Computed values

| Formula | Space group | System | Method | Longest center-to-vertex distance in the Hg coordination polyhedron [Å] | ΔV/V0 [%] |
|---|---|---|---|---|---|
| Cd2Hg3S2Te3 | Imm2, orthorhombic | under 3 GPa | r²SCAN | 3.094 | -4.933 |